Formula; Symmetry; Case; Method; Result; observed
BP; Fmm2; -; r2SCAN+rVV10; "lattice parameter a 3.202 Å; b lattice parameter 7.528 Å; unit-cell edge length c 5.535 Å; mass density 2.080 g/cm3; nearest-neighbor distance averaged over all atoms 1.846 Å; average distance from P to its 3 nearest neighbors 1.847 Å"; BP (cubic, F-43m): density 2.97 g/cm³ (theoretical density)
ThAsS; P4/nmm; (1 0 1) surface plane, 14.3 Å slab; HSE06; theoretical E_g 0.00 eV; -